SO$_{3}$ (No. 40) by r2SCAN+rVV10 => density-of-states mass of conduction electrons 1.3 m_e, conduction-band effective DOS at 300 K 3.9e+19 cm^-3, energy distance from the lowest conduction band to the next 2.23 eV, hole mass 9.9 m_e, hole DOS effective mass 21 m_e, N$_{V}$ (300 K) 2.4e+21 cm^-3
rhombohedral K₂NaAsCl₆ (R-3) by r2SCAN+rVV10 => density-of-states mass of conduction electrons 2.0 m_e, conduction-band effective DOS at 300 K 6.8e+19 cm^-3, energy distance from the lowest conduction band to the next 0.44 eV, hole mass 4.2 m_e, hole DOS effective mass 9.5 m_e, N$_{V}$ (300 K) 7.3e+20 cm^-3
C$_{5}$H$_{17}$N$_{2}$NaO$_{11}$P$_{2}$ (No. 2) by r2SCAN+rVV10 => density-of-states mass of conduction electrons 6.1 m_e, conduction-band effective DOS at 300 K 3.8e+20 cm^-3, energy distance from the lowest conduction band to the next 0.16 eV, hole mass 11 m_e, hole DOS effective mass 12 m_e, N$_{V}$ (300 K) 1.1e+21 cm^-3
C$_{4}$H$_{7}$N$_{9}$ (No. 14) by r2SCAN+rVV10 => density-of-states mass of conduction electrons 9.1 m_e, conduction-band effective DOS at 300 K 6.9e+20 cm^-3, energy distance from the lowest conduction band to the next 0.00 eV, hole mass 32 m_e, hole DOS effective mass 21 m_e, N$_{V}$ (300 K) 2.4e+21 cm^-3
Li$_{4}$ScSbO$_{6}$ (No. 5) by r²SCAN => density-of-states mass of conduction electrons 0.73 m_e, conduction-band effective DOS at 300 K 1.6e+19 cm^-3, energy distance from the lowest conduction band to the next 1.67 eV, hole mass 2.9 m_e, hole DOS effective mass 5.5 m_e, N$_{V}$ (300 K) 3.3e+20 cm^-3
LaFeGe$_{2}$O$_{7}$ (No. 14) by r2SCAN+U => density-of-states mass of conduction electrons 26 m_e, conduction-band effective DOS at 300 K 3.3e+21 cm^-3, energy difference from the first conduction band to the next with the same spin 0.00 eV, hole mass 17 m_e, hole DOS effective mass 15 m_e, N$_{V}$ (300 K) 1.5e+21 cm^-3
zinc-blende CdSe (F-43m) by r2SCAN+rVV10 => density-of-states mass of conduction electrons 0.096 m_e, conduction-band effective DOS at 300 K 7.5e+17 cm^-3, hole mass 0.75 m_e, hole DOS effective mass 2.1 m_e, N$_{V}$ (300 K) 7.5e+19 cm^-3, energy separation ΔE to the next valence band 0.00 eV [measured: CdSe (P63mc): hole mass 0.6 m_e (density-of-states)]
Sr2Ag2NiO2Se2 (I4/mmm) by r²SCAN => density-of-states mass of conduction electrons 0.44 m_e, conduction-band effective DOS at 300 K 7.4e+18 cm^-3, energy difference from the first conduction band to the next with the same spin 0.90 eV, hole mass 0.95 m_e, hole DOS effective mass 2.7 m_e, N$_{V}$ (300 K) 1.1e+20 cm^-3
Ba$_{5}$V$_{5}$O$_{14}$ (No. 12) by r2SCAN+U => density-of-states mass of conduction electrons 8.3 m_e, conduction-band effective DOS at 300 K 6e+20 cm^-3, energy difference from the first conduction band to the next with the same spin 0.00 eV, separation between E$_{c}$↑ and E$_{c}$↓ 0.47 eV, hole mass 2.6 m_e, hole DOS effective mass 1.8 m_e
C$_{6}$H$_{14}$N$_{8}$O$_{2}$ (No. 15) by r2SCAN+rVV10 => density-of-states mass of conduction electrons 10 m_e, conduction-band effective DOS at 300 K 8.4e+20 cm^-3, energy distance from the lowest conduction band to the next 0.00 eV, hole mass 9.8 m_e, hole DOS effective mass 11 m_e, N$_{V}$ (300 K) 9.4e+20 cm^-3
TlSnAsF6 (P3) by r2SCAN+rVV10 => density-of-states mass of conduction electrons 4.3 m_e, conduction-band effective DOS at 300 K 2.2e+20 cm^-3, energy distance from the lowest conduction band to the next 1.02 eV, hole mass 4.5 m_e, hole DOS effective mass 6.1 m_e, N$_{V}$ (300 K) 3.8e+20 cm^-3
KSiSe3 (P-1) by r2SCAN+rVV10 => density-of-states mass of conduction electrons 2.0 m_e, conduction-band effective DOS at 300 K 7e+19 cm^-3, energy distance from the lowest conduction band to the next 0.70 eV, hole mass 1.2 m_e, hole DOS effective mass 2.1 m_e, N$_{V}$ (300 K) 7.8e+19 cm^-3
La$_{2}$MnScS$_{6}$ (No. 14) by r²SCAN => density-of-states mass of conduction electrons 0.85 m_e, conduction-band effective DOS at 300 K 2e+19 cm^-3, energy difference from the first conduction band to the next with the same spin 0.12 eV, hole mass 1.6 m_e, hole DOS effective mass 1.7 m_e, N$_{V}$ (300 K) 5.4e+19 cm^-3
K$_{3}$PH$_{6}$ (No. 36) by r²SCAN => density-of-states mass of conduction electrons 1.8 m_e, conduction-band effective DOS at 300 K 5.9e+19 cm^-3, energy distance from the lowest conduction band to the next 0.00 eV, hole mass 2.7 m_e, hole DOS effective mass 4.4 m_e, N$_{V}$ (300 K) 2.3e+20 cm^-3
CaNi$_{2}$O$_{4}$ (No. 57) by r2SCAN+U => density-of-states mass of conduction electrons 0.93 m_e, conduction-band effective DOS at 300 K 2.3e+19 cm^-3, energy difference from the first conduction band to the next with the same spin 0.27 eV, separation between E$_{c}$↑ and E$_{c}$↓ 1.67 eV, hole mass 1.5 m_e, hole DOS effective mass 1.1 m_e
Sr$_{2}$YTaO$_{6}$ (No. 225) by r²SCAN => density-of-states mass of conduction electrons 2.0 m_e, conduction-band effective DOS at 300 K 7.1e+19 cm^-3, energy distance from the lowest conduction band to the next 0.00 eV, hole mass 2.1 m_e, hole DOS effective mass 6.2 m_e, N$_{V}$ (300 K) 3.9e+20 cm^-3
Ba3Tc2O7 (I4/mmm) by r²SCAN => density-of-states mass of conduction electrons 1.6 m_e, conduction-band effective DOS at 300 K 5.1e+19 cm^-3, energy difference from the first conduction band to the next with the same spin 0.00 eV, hole mass 2.6 m_e, hole DOS effective mass 6.8 m_e, N$_{V}$ (300 K) 4.4e+20 cm^-3
K$_{2}$FeMo$_{2}$O$_{8}$·2H$_{2}$O (No. 2) by r2SCAN+U => density-of-states mass of conduction electrons 9.0 m_e, conduction-band effective DOS at 300 K 6.8e+20 cm^-3, energy difference from the first conduction band to the next with the same spin 0.00 eV, separation between E$_{c}$↑ and E$_{c}$↓ 0.00 eV, hole DOS effective mass 18 m_e, N$_{V}$ (300 K) 2e+21 cm^-3
Ag$_{2}$Hf(BO$_{3}$)$_{2}$ (No. 12) by r²SCAN => density-of-states mass of conduction electrons 0.44 m_e, conduction-band effective DOS at 300 K 7.2e+18 cm^-3, energy distance from the lowest conduction band to the next 2.74 eV, hole mass 2.3 m_e, hole DOS effective mass 4.0 m_e, N$_{V}$ (300 K) 2e+20 cm^-3
Sr2AgO2F (R-3m) by r²SCAN => density-of-states mass of conduction electrons 0.82 m_e, conduction-band effective DOS at 300 K 1.9e+19 cm^-3, energy distance from the lowest conduction band to the next 2.24 eV, hole mass 7.4 m_e, hole DOS effective mass 30 m_e, N$_{V}$ (300 K) 4.1e+21 cm^-3
Na$_{3}$BiNp$_{2}$Se$_{6}$ (No. 12) by r2SCAN+rVV10 => density-of-states mass of conduction electrons 2.0 m_e, conduction-band effective DOS at 300 K 7.1e+19 cm^-3, energy difference from the first conduction band to the next with the same spin 0.02 eV, hole mass 11 m_e, hole DOS effective mass 14 m_e, N$_{V}$ (300 K) 1.3e+21 cm^-3
Na$_{2}$Nb$_{2}$MoS$_{6}$ (No. 155) by r²SCAN => density-of-states mass of conduction electrons 2.3 m_e, conduction-band effective DOS at 300 K 8.8e+19 cm^-3, energy distance from the lowest conduction band to the next 0.13 eV, hole mass 1.1 m_e, hole DOS effective mass 1.8 m_e, N$_{V}$ (300 K) 5.9e+19 cm^-3
MnHfSnO$_{6}$ (No. 102) by r2SCAN+U => density-of-states mass of conduction electrons 1.3 m_e, conduction-band effective DOS at 300 K 3.8e+19 cm^-3, energy difference from the first conduction band to the next with the same spin 0.03 eV, hole mass 1.9 m_e, hole DOS effective mass 1.8 m_e, N$_{V}$ (300 K) 6.1e+19 cm^-3
C$_{24}$H$_{24}$CoN$_{6}$O$_{4}$ (No. 2) by r2SCAN+rVV10 => density-of-states mass of conduction electrons 6.0 m_e, conduction-band effective DOS at 300 K 3.7e+20 cm^-3, energy difference from the first conduction band to the next with the same spin 0.22 eV, separation between E$_{c}$↑ and E$_{c}$↓ 0.30 eV, hole mass 13 m_e, hole DOS effective mass 7.6 m_e
TlPuCl$_{5}$ (No. 15) by r2SCAN+rVV10 => density-of-states mass of conduction electrons 12 m_e, conduction-band effective DOS at 300 K 1e+21 cm^-3, energy difference from the first conduction band to the next with the same spin 0.00 eV, separation between E$_{c}$↑ and E$_{c}$↓ 1.05 eV, hole mass 3.3 m_e, hole DOS effective mass 2.3 m_e
BaDyFe4O7 (P1) by r2SCAN+U => density-of-states mass of conduction electrons 6.7 m_e, conduction-band effective DOS at 300 K 4.4e+20 cm^-3, energy difference from the first conduction band to the next with the same spin 0.08 eV, separation between E$_{c}$↑ and E$_{c}$↓ 0.42 eV, hole mass 4.0 m_e, hole DOS effective mass 2.3 m_e
K3Sm2ErTe6 (C2/m) by r2SCAN+rVV10 => density-of-states mass of conduction electrons 1.3 m_e, conduction-band effective DOS at 300 K 3.9e+19 cm^-3, energy distance from the lowest conduction band to the next 0.22 eV, hole mass 0.52 m_e, hole DOS effective mass 0.99 m_e, N$_{V}$ (300 K) 2.5e+19 cm^-3
AlS (R-3m) by r2SCAN+rVV10 => density-of-states mass of conduction electrons 1.1 m_e, conduction-band effective DOS at 300 K 2.7e+19 cm^-3, energy distance from the lowest conduction band to the next 1.33 eV, hole mass 0.74 m_e, hole DOS effective mass 3.0 m_e, N$_{V}$ (300 K) 1.3e+20 cm^-3
Fe2GeO5 (Cmcm) by r2SCAN+U => density-of-states mass of conduction electrons 9.5 m_e, conduction-band effective DOS at 300 K 7.3e+20 cm^-3, energy difference from the first conduction band to the next with the same spin 0.00 eV, hole mass 2.9 m_e, hole DOS effective mass 4.4 m_e, N$_{V}$ (300 K) 2.3e+20 cm^-3
Tl$_{2}$B$_{12}$H$_{12}$ (No. 202) by r²SCAN => density-of-states mass of conduction electrons 2.1 m_e, conduction-band effective DOS at 300 K 7.6e+19 cm^-3, energy distance from the lowest conduction band to the next 0.13 eV, hole mass 1.1 m_e, hole DOS effective mass 1.0 m_e, N$_{V}$ (300 K) 2.6e+19 cm^-3
VOF (No. 31) by r2SCAN+U => density-of-states mass of conduction electrons 3.9 m_e, conduction-band effective DOS at 300 K 1.9e+20 cm^-3, energy difference from the first conduction band to the next with the same spin 0.00 eV, separation between E$_{c}$↑ and E$_{c}$↓ 1.46 eV, hole mass 2.1 m_e, hole DOS effective mass 1.4 m_e
KLiFeBr5 (C2/c) by r2SCAN+U+rVV10 => density-of-states mass of conduction electrons 22 m_e, conduction-band effective DOS at 300 K 2.6e+21 cm^-3, energy difference from the first conduction band to the next with the same spin 0.00 eV, hole mass 5.0 m_e, hole DOS effective mass 4.6 m_e, N$_{V}$ (300 K) 2.5e+20 cm^-3